Q: What does r2SCAN+rVV10 give for Tl4WO5 (I4)?
A: The compression modulus is 51 GPa.

Task: estimate the r2SCAN+rVV10 result for Ge4SbTe4 (P3m1).
Answer: compression modulus 36 GPa